Computed values

## Cs2LiMn(CN)6 in No. 225
DFT-r2SCAN results
field gradient Vzz (Cs): -0.85 ×10²¹ V/m²
field gradient's asymmetry (Cs): 0.00
quadrupole coupling size (Cs): 0.071 MHz
highest NQR line (Cs): 0.015 MHz
field gradient Vzz (Li): 0.007 ×10²¹ V/m²
field gradient's asymmetry (Li): 0.00

## YZrTe4 in No. 10
r²SCAN+rVV10 results
field gradient Vzz (Y): -1.92 ×10²¹ V/m²
field gradient's asymmetry (Y): 0.32
field gradient Vzz (Zr): -2.61 ×10²¹ V/m²
field gradient's asymmetry (Zr): 0.33
quadrupole coupling size (Zr): 11.1 MHz
highest NQR line (Zr): 3.26 MHz

## WMnRh2 in No. 139
DFT-r2SCAN results
field gradient Vzz (Rh): 1.06 ×10²¹ V/m²
field gradient's asymmetry (Rh): 0.01

## Sr2NiAg in No. 38
DFT-r2SCAN results
field gradient Vzz (Ni): 1.64 ×10²¹ V/m²
field gradient's asymmetry (Ni): 0.35
quadrupole coupling size (Ni): 6.42 MHz
highest NQR line (Ni): 3.27 MHz
field gradient Vzz (Ag): 6.80 ×10²¹ V/m²
field gradient's asymmetry (Ag): 0.92

## PdCu6 in No. 166
DFT-r2SCAN results
field gradient Vzz (Pd): -1.32 ×10²¹ V/m²
field gradient's asymmetry (Pd): 0.00
quadrupole coupling size (Pd): 21.1 MHz
highest NQR line (Pd): 6.33 MHz

## CaLa5Mg6 in No. 65
DFT-r2SCAN results
field gradient Vzz (Ca): -0.38 ×10²¹ V/m²
field gradient's asymmetry (Ca): 0.75
quadrupole coupling size (Ca): 0.377 MHz
highest NQR line (Ca): 0.076 MHz

## K3ThCl7 in No. 8
r²SCAN+rVV10 results
field gradient Vzz (Th): 4.40 ×10²¹ V/m²
field gradient's asymmetry (Th): 0.09
quadrupole coupling size (Th): 331 MHz
highest NQR line (Th): 99.2 MHz

## YRh2Ga3 in No. 63
DFT-r2SCAN results
field gradient Vzz (Y): -5.97 ×10²¹ V/m²
field gradient's asymmetry (Y): 0.16
field gradient Vzz (Rh): -4.50 ×10²¹ V/m²
field gradient's asymmetry (Rh): 0.81

## IrCu2Zn5 in No. 139
DFT-r2SCAN results
field gradient Vzz (Cu): 1.99 ×10²¹ V/m²
field gradient's asymmetry (Cu): 0.00
quadrupole coupling size (Cu): 10.6 MHz
highest NQR line (Cu): 5.30 MHz

## Sr2SnS4 in No. 14
r²SCAN+rVV10 results
field gradient Vzz (Sn): -5.21 ×10²¹ V/m²
field gradient's asymmetry (Sn): 0.75

## barium ytterbium niobate in No. 225
DFT-r2SCAN results
field gradient Vzz (Ba): -0.178 ×10²¹ V/m²
field gradient's asymmetry (Ba): 0.00
quadrupole coupling size (Ba): 1.02 MHz
highest NQR line (Ba): 0.509 MHz
field gradient Vzz (Nb): -0.29 ×10²¹ V/m²
field gradient's asymmetry (Nb): 0.00

## LiMnAlO4 in No. 74
r²SCAN+U results
field gradient Vzz (Li): -0.055 ×10²¹ V/m²
field gradient's asymmetry (Li): 0.69
quadrupole coupling size (Li): 0.053 MHz
highest NQR line (Li): 0.029 MHz
field gradient Vzz (Mn): -3.35 ×10²¹ V/m²
field gradient's asymmetry (Mn): 0.48

## AgSn2Bi in No. 166
r²SCAN+rVV10 results
field gradient Vzz (Ag): -2.26 ×10²¹ V/m²
field gradient's asymmetry (Ag): 0.00
field gradient Vzz (Sn): -8.99 ×10²¹ V/m²
field gradient's asymmetry (Sn): 0.00
field gradient Vzz (Bi): -16.6 ×10²¹ V/m²
field gradient's asymmetry (Bi): 0.00

## CaNiRhGa2 in No. 119
DFT-r2SCAN results
field gradient Vzz (Ca): -2.24 ×10²¹ V/m²
field gradient's asymmetry (Ca): 0.00
quadrupole coupling size (Ca): 2.21 MHz
highest NQR line (Ca): 0.473 MHz
field gradient Vzz (Ni): 0.22 ×10²¹ V/m²
field gradient's asymmetry (Ni): 0.00

## C7H7ClN2 in No. 9
r²SCAN+rVV10 results
field gradient Vzz (Cl): -3.34 ×10²¹ V/m²
field gradient's asymmetry (Cl): 0.48
quadrupole coupling size (Cl): 6.59 MHz
highest NQR line (Cl): 3.42 MHz

## MgRhF6 in P312
DFT-r2SCAN results
field gradient Vzz (Mg): -0.32 ×10²¹ V/m²
field gradient's asymmetry (Mg): 0.00
quadrupole coupling size (Mg): 1.56 MHz
highest NQR line (Mg): 0.467 MHz
field gradient Vzz (Rh): 24.4 ×10²¹ V/m²
field gradient's asymmetry (Rh): 0.00